- Au1 Ni2 Zn1 (Cmmm, orthorhombic): PET-OMat-S (machine-learned potential) K0 155 GPa
- Mg2 S3 Te1 Zn2 (Amm2, orthorhombic): DFT-r2SCAN calculated band gap 1.57 eV
- Ba1 N4 Sn2 Sr1 (I-4, tetragonal), +0.5% uniaxial strain parallel to [110]: DFT-r2SCAN frequency of the lowest Γ-point optical mode (negative values denote imaginary frequencies) 105.0 cm⁻¹, one-third of the trace of the high-frequency dielectric tensor 6.064, mean long-wavelength refractive index 2.463
- Cr1 Fe1 V4 (P4/mmm, tetragonal): HSEsol K0 258 GPa